Calculated properties

We ran HSE06 on r2SCAN geometries on an O atom (neighbours Ga at 1.86 Å (which has 3 O), Ga at 1.99 Å (6 O), In at 2.11 Å (6 O), In at 2.57 Å (5 O); 2.87 Å from the defect) at an O vacancy with one H 2.0 Å away (charge 0; as H on metal; the missing O was bonded to 2 Ga and 1 Zn; the metals nearest to the vacant site are Ga at 1.6 Å, Zn at 2.1 Å, Ga at 2.3 Å, Ga at 3.1 Å and Zn at 3.1 Å) in amorphous In-Ga-Zn oxide (In:Ga:Zn = 1:2:1) (remark: not checked against measurements; a learned potential made the glass; this form is never the stable one in HSE06) and found that its ¹⁷O a_iso is -38.7 MHz, its principal value of A(¹⁷O) with the smallest magnitude is -27.1 MHz, its intermediate-magnitude principal component of the oxygen-17 hyperfine interaction is -27.2 MHz and its principal ¹⁷O hyperfine coupling constant of largest magnitude is -61.8 MHz.
When an O atom (neighbours Ga at 1.78 Å (which has 3 O), Zn at 1.94 Å (5 O), Zn at 2.03 Å (5 O); 3.08 Å from the defect) at an O vacancy holding one H (charge 0; as H on metal; the missing O was bonded to 1 In and 2 Ga; nearest metals Ga at 1.7 Å, In at 2.2 Å, Ga at 2.9 Å, Ga at 3.2 Å and Ga at 3.6 Å) in amorphous In-Ga-Zn oxide (In:Ga:Zn = 1:4:1) is calculated with r²SCAN (remark: not checked against measurements; a learned potential made the glass; it may ionize in a larger cell; this form is never the stable one in HSE06), the ¹⁷O a_iso is -42.1 MHz, the principal value of A(¹⁷O) with the smallest magnitude is -25.4 MHz, the intermediate-magnitude principal component of the oxygen-17 hyperfine interaction is -25.6 MHz and the principal ¹⁷O hyperfine coupling constant of largest magnitude is -75.4 MHz.
We ran LAK on r2SCAN geometries on an O atom (neighbours Ga at 1.88 Å (which has 5 O), Ga at 1.89 Å (3 O), Zn at 2.01 Å (4 O); 2.89 Å from the defect) at an O vacancy (charge +1; the missing O was bonded to 3 Ga; nearest metals Ga at 1.9 Å, Ga at 2.1 Å, Ga at 2.9 Å, Ga at 3.0 Å and Zn at 3.5 Å) in non-crystalline Ga-Zn oxide of metal composition Ga:Zn = 5:1 (remark: not checked against measurements; a learned potential made the glass; this form is never the stable one in HSE06) and found that its ¹⁷O a_iso is -49.8 MHz, its principal value of A(¹⁷O) with the smallest magnitude is -38.5 MHz, its intermediate-magnitude principal component of the oxygen-17 hyperfine interaction is -38.7 MHz and its principal ¹⁷O hyperfine coupling constant of largest magnitude is -72.2 MHz.
When an O atom (neighbours Zn at 2.01 Å (which has 4 O), In at 2.07 Å (6 O), In at 2.16 Å (4 O); 3.63 Å from the defect) at an O vacancy holding one H (charge 0; as H on metal; the missing O was bonded to 3 In; nearest metals In at 2.3 Å, In at 2.3 Å, In at 3.0 Å, Zn at 3.2 Å and Ga at 3.2 Å) in amorphous InGaZnO4 of low density (4.75 g/cm³) is calculated with HSE06 on r2SCAN geometries (remark: not checked against measurements; a learned potential made the glass; this form is never the stable one in HSE06), the ¹⁷O a_iso is -72.0 MHz, the principal value of A(¹⁷O) with the smallest magnitude is -55.0 MHz, the intermediate-magnitude principal component of the oxygen-17 hyperfine interaction is -55.0 MHz and the principal ¹⁷O hyperfine coupling constant of largest magnitude is -106 MHz.
When an O atom (neighbours Ga at 1.93 Å (which has 4 O), Zn at 1.99 Å (4 O), Ga at 2.06 Å (3 O), Ga at 2.19 Å (5 O); 3.43 Å from the defect) at an O vacancy holding one H (charge 0; as H on metal; the missing O was bonded to 2 Ga and 1 Zn; nearest metals Ga at 1.8 Å, Ga at 1.8 Å, Ga at 3.5 Å, Zn at 3.6 Å and Zn at 3.6 Å) in non-crystalline Ga-Zn oxide of metal composition Ga:Zn = 1:1 is calculated with HSE06 on r2SCAN geometries (remark: not checked against measurements; a learned potential made the glass; this form is never the stable one in HSE06), the ¹⁷O a_iso is -113 MHz, the principal value of A(¹⁷O) with the smallest magnitude is -98.0 MHz, the intermediate-magnitude principal component of the oxygen-17 hyperfine interaction is -99.0 MHz and the principal ¹⁷O hyperfine coupling constant of largest magnitude is -143 MHz.
We ran LAK on r2SCAN geometries on an O atom (neighbours Zn at 1.98 Å (which has 4 O), Ga at 2.04 Å (5 O), In at 2.12 Å (5 O), In at 2.25 Å (6 O); 5.03 Å from the defect) at an O vacancy holding one H (charge 0; as H on metal; the missing O was bonded to 1 In and 2 Ga; nearest metals Ga at 1.7 Å, In at 2.2 Å, Ga at 2.4 Å, Ga at 3.4 Å and Ga at 3.8 Å) in amorphous mixed oxide of indium, gallium and zinc in the atomic proportions 2:3:1 (remark: not checked against measurements; a learned potential made the glass; this form is never the stable one in HSE06) and found that its ¹⁷O a_iso is -75.0 MHz, its principal value of A(¹⁷O) with the smallest magnitude is -62.0 MHz, its intermediate-magnitude principal component of the oxygen-17 hyperfine interaction is -62.0 MHz and its principal ¹⁷O hyperfine coupling constant of largest magnitude is -102 MHz.
When an O atom (neighbours Ga at 1.89 Å (which has 4 O), Ga at 1.89 Å (3 O), Zn at 1.97 Å (4 O); 3.04 Å from the defect) at an O vacancy (charge +1; the missing O was bonded to 2 Ga and 1 Zn; nearest metals Ga at 1.8 Å, Zn at 1.9 Å, Ga at 2.2 Å, Ga at 2.7 Å and Zn at 3.3 Å) in non-crystalline Ga-Zn oxide of metal composition Ga:Zn = 2:1 is calculated with r²SCAN (remark: not checked against measurements; a learned potential made the glass; this form is never the stable one in HSE06), the ¹⁷O a_iso is -43.2 MHz, the principal value of A(¹⁷O) with the smallest magnitude is -32.7 MHz, the intermediate-magnitude principal component of the oxygen-17 hyperfine interaction is -32.8 MHz and the principal ¹⁷O hyperfine coupling constant of largest magnitude is -64.1 MHz.
When an O atom (neighbours In at 2.09 Å (which has 5 O), In at 2.13 Å (4 O), In at 2.14 Å (5 O), In at 2.43 Å (7 O); 2.78 Å from the defect) at an O vacancy (charge +1; the missing O was bonded to 2 In and 1 Ga; nearest metals In at 1.8 Å, In at 2.2 Å, Ga at 2.8 Å, In at 3.2 Å and In at 3.5 Å) in amorphous mixed oxide of indium, gallium and zinc in the atomic proportions 10:1:1 is calculated with LAK on r2SCAN geometries (remark: not checked against measurements; a learned potential made the glass; it may ionize in a larger cell; this form is never the stable one in HSE06), the ¹⁷O a_iso is -66.8 MHz, the principal value of A(¹⁷O) with the smallest magnitude is -54.5 MHz, the intermediate-magnitude principal component of the oxygen-17 hyperfine interaction is -55.0 MHz and the principal ¹⁷O hyperfine coupling constant of largest magnitude is -91.0 MHz.
When an O atom (neighbours Ga at 1.84 Å (which has 3 O), In at 2.17 Å (6 O), In at 2.19 Å (6 O), Zn at 2.49 Å (5 O); 2.72 Å from the defect) at an O vacancy holding one H (charge 0; as H on metal; the missing O was bonded to 1 In, 1 Ga and 2 Zn; nearest metals Zn at 1.8 Å, Ga at 1.9 Å, Zn at 2.1 Å, In at 2.6 Å and Zn at 3.3 Å) in amorphous In-Ga-Zn oxide (In:Ga:Zn = 4:2:3) is calculated with LAK on r2SCAN geometries (remark: not checked against measurements; a learned potential made the glass; it may ionize in a larger cell; this form is never the stable one in HSE06), the ¹⁷O a_iso is -74.1 MHz, the principal value of A(¹⁷O) with the smallest magnitude is -66.1 MHz, the intermediate-magnitude principal component of the oxygen-17 hyperfine interaction is -66.5 MHz and the principal ¹⁷O hyperfine coupling constant of largest magnitude is -89.9 MHz.
We ran r²SCAN on an O atom (neighbours Ga at 1.86 Å (which has 3 O), Ga at 1.86 Å (5 O), In at 2.17 Å (5 O); 2.96 Å from the defect) at an O vacancy with one H 2.5 Å away (charge 0; as H on metal; the missing O was bonded to 1 In and 3 Ga; the metals nearest to the vacant site are Ga at 1.8 Å, Ga at 2.0 Å, Ga at 2.3 Å, In at 2.6 Å and Ga at 3.2 Å) in non-crystalline In-Ga oxide of metal composition In:Ga = 1:2 (remark: not checked against measurements; a learned potential made the glass; this form is never the stable one in HSE06) and found that its ¹⁷O a_iso is -41.0 MHz, its principal value of A(¹⁷O) with the smallest magnitude is -33.9 MHz, its intermediate-magnitude principal component of the oxygen-17 hyperfine interaction is -34.1 MHz and its principal ¹⁷O hyperfine coupling constant of largest magnitude is -55.0 MHz.
When an O atom (neighbours Ga at 1.83 Å (which has 3 O), Ga at 1.91 Å (5 O), Zn at 1.98 Å (4 O); 2.83 Å from the defect) at an O vacancy (charge +1; the missing O was bonded to 3 Ga and 1 Zn; nearest metals Ga at 1.7 Å, Ga at 1.9 Å, Ga at 2.3 Å, Zn at 2.4 Å and Ga at 3.1 Å) in amorphous Ga-Zn oxide (Ga:Zn = 1:2) is calculated with r²SCAN (remark: not checked against measurements; a learned potential made the glass; this form is never the stable one in HSE06), the ¹⁷O a_iso is -45.3 MHz, the principal value of A(¹⁷O) with the smallest magnitude is -35.2 MHz, the intermediate-magnitude principal component of the oxygen-17 hyperfine interaction is -35.7 MHz and the principal ¹⁷O hyperfine coupling constant of largest magnitude is -65.0 MHz.
When an O atom (neighbours Ga at 1.89 Å (which has 4 O), Zn at 1.93 Å (3 O), Zn at 2.02 Å (4 O), In at 2.59 Å (6 O); 3.14 Å from the defect) at an O vacancy holding one H (charge 0; as H on metal; the missing O was bonded to 3 In and 1 Zn; nearest metals Zn at 1.9 Å, In at 2.0 Å, In at 2.3 Å, In at 2.6 Å and Zn at 3.7 Å) in amorphous mixed oxide of indium, gallium and zinc in the atomic proportions 1:1:2 is calculated with HSE06 on r2SCAN geometries (remark: not checked against measurements; a learned potential made the glass; it may ionize in a larger cell; this form is never the stable one in HSE06), the ¹⁷O a_iso is -107 MHz, the principal value of A(¹⁷O) with the smallest magnitude is -98.0 MHz, the intermediate-magnitude principal component of the oxygen-17 hyperfine interaction is -98.0 MHz and the principal ¹⁷O hyperfine coupling constant of largest magnitude is -125 MHz.